DFT results

According to DFT (r2SCAN), the fcc Cu Σ9 (221)[1-10] symmetric tilt GB (normal tension at 0 K, lateral dimensions held fixed, 40-site periodic bicrystal, 2.5 Å narrowest, boundaries 12 Å apart, 450 eV basis cutoff, strain taken against the clean bicrystal's length) (remark: a rearranged structure's, as it gave way in part first, so it may depend much on the loading steps) has a bond length of the Cu–Cu neighbors most stretched under load at peak stress of 3.62 Å, a largest empty-sphere radius at the maximum stress, measured to nuclear centers of 2.1 Å and a maximum transverse slip between neighbouring atoms at the ideal strength point of 0.5 Å.